Simulation summary

FeCo$_2$Ni$_3$(110) surface (P4mm), d$_{slab}$ = 6.9 Å by AM05 -> net magnetic moment μ 1.36 μ_B/atom
rutile-type VF$_2$(001) surface, d$_{slab}$ = 6.6 Å by PBE+U -> net magnetic moment μ 1.00 μ_B/atom
NiCrO$_4$ (C2/m), 2D sheet, 1-layer by DFT (LDA) -> net magnetic moment μ 0.26 μ_B/atom
PrYH6 (P4/mmm) by DFT (r2SCAN) -> net magnetic moment μ 0.26 μ_B/atom